Simulation summary

Crystal, Space group, System, experiment, Method, Remark, Result
MgTa3B8, P6/mmm, -, -, HSE, -, electronic DOS in a window of about ±0.4 eV centered on the Fermi energy 0.200 states/eV per atom
SiN2, Pa-3, "(001) slab, thickness t = 11.1 Å", -, non-SCC DFTB (tight binding), -, surface energy σ -0.9 J m-2
TaSn2, P6222, "(0001) slab, thickness t = 9.8 Å", -, HSE, doubtful: it includes the strain energy of another functional's geometry, surface energy σ 1.4 J m-2
LaAg9Zn3, P-1, "neutral point defect V_Zn (next to 10 Ag), 26 atoms per supercell", -, vdW-DF-cx, -, electronic DOS in a window of about ±0.4 eV centered on the Fermi energy 0.393 states/eV per atom
Ba2LaAg6, P6/mmm, -, -, MACE-MPA-0 (machine-learned potential), -, ΔH_f -0.3 eV per atom
4H-AgI, P63mc, "isolated sheet, 1-layer slab", -, rVV10, -, ionisation energy 5.8 eV
La2CoAg, P21/m, "(010) slab, thickness t = 8.9 Å", -, r2SCAN+rVV10, -, vacuum work function 2.7 eV
V4AuCuC2, P-6m2, -, -, GGA-PBEsol, -, electronic DOS in a window of about ±0.2 eV centered on the Fermi energy 0.667 states/eV per atom; Hill shear modulus 87.81 GPa; E_Hill 230.1 GPa; elastic stiffness coefficient c11 351.1 GPa; elastic stiffness coefficient c12 135.2 GPa; elastic stiffness coefficient c13 135.4 GPa
Pd, R-3m, "(0001) slab, thickness t = 20.4 Å", "Pd (fcc, Fm-3m): mean surface energy = 2.1 J/m²", EAM (force field), -, surface energy σ 1.2 J m-2
WMn2Ga, Fm-3m, "neutral point defect Mn_Ga, 32 atoms per supercell", -, PBEsol+DMFT, -, maximum long-time d-shell magnetic moment in the paramagnetic phase 1.782 μ_B; largest instantaneous d-electron local moment 2.572 μ_B
RhCoZnGa, F-43m, "point defect Hg_Ga, substituted fraction x = 1/8", -, GGA-PBEsol, -, electronic DOS in a window of about ±0.4 eV centered on the Fermi energy 0.721 states/eV per atom
Fe4ZnGa, C2/m, "(110) slab, thickness t = 14.0 Å", -, r²SCAN, -, avg. NN distance r_NN 2.444 Å; distance between the top and bottom atomic planes of the slab 12.68 Å; shortest nearest-neighbor distance 2.351 Å
Heusler FeCo2Ge, -, "point defect Ti_Fe, substituted fraction x = 1/8", -, r²SCAN, -, lattice parameter a 5.718 Å; average nearest-neighbor distance at the 8-coordinate dopant site 2.510 Å; relative change in volume per atom 0.748 %
wolframite-type InVO4, -, "point defect Sb_In, substituted fraction x = 1/4", -, HSE, -, substitution energy E_sub 1.6 eV
Mg2Pd2In3, C2/m, "(110) slab, thickness t = 7.8 Å", -, SCAN+rVV10, doubtful: it includes the strain energy of another functional's geometry, surface energy σ 0.9 J m-2
SrRu2IrGa4, R-3m, "neutral Ru-on-Sr antisite, 32-atom cell", -, optB88-vdW, -, electronic DOS in a window of about ±0.4 eV centered on the Fermi energy 0.643 states/eV per atom